First-principles data

Cr4TiB10 in P-6m2, hexagonal by r²SCAN → B_0 260 GPa